DFT results

r²SCAN predicts that In2GeS4 [Pnma] has a mean In on-site force constant of 130 N/m, a mean Ge on-site force constant of 87 N/m and a mean S on-site force constant of 114 N/m.